C6Br6 [P21/c] by HSE06+D3(BJ) => theoretical bandgap energy 3.73 eV
LaCl3 [P63/mmc] by PBEsol+D3(BJ) => volume per atom 23.2 Å³ per atom
TiNbAlC [P-3m1], P-3m1 ordering, 0% unlike pairs by DFT (r2SCAN) => volume per atom 14.2 Å³ per atom
Pd3NiAu2 [P4/mmm] by PBEsol+SOC => net magnetization 0.22 Bohr magnetons per atom
HNiTe2 [Pmn21] by rev-vdW-DF2 => ΔH_f 0.00 eV atom⁻¹
CdSnO2 [Pmm2] by rVV10 => theoretical bandgap energy 0.35 eV
BaAg2AlS4 [I-42m] by HISS => density of states N(E) averaged over approximately E_F ± 0.2 eV 0.325 states/eV per atom
TiPbC2 [P3m1] by DFT (r2SCAN) => density of states N(E) averaged over approximately E_F ± 0.4 eV 0.245 states/eV per atom